r²SCAN gives a Ga atom (neighbours O at 1.84, 1.85, 1.89 and 2.03 Å; nearest metal In at 3.02 Å; 1.76 Å from the defect) at an O vacancy (charge +1; the missing O was bonded to 2 Ga and 1 Zn; nearest metals Ga at 1.8 Å, Ga at 1.8 Å, Zn at 2.2 Å, Ga at 3.2 Å and In at 3.4 Å) in InGaZnO4 (amorphous, low density, 5.24 g/cm³) (remark: a learned potential made the glass; this form is never the stable one in HSE06) a spin-up minus spin-down s-electron count in the atomic PAW sphere of 0.028 electrons, a p contribution to the atom's net spin in its projector augmented-wave (PAW) sphere of 0.038 electrons and a d-projected spin population within the atomic PAW sphere of 0.011 electrons.